Crystal, Space group, Theory, Lattice constant a [Å], Lattice constant c [Å]
rhombohedral Pt2NiCuAl2, #160, DFT-r2SCAN, 4.029, 20.61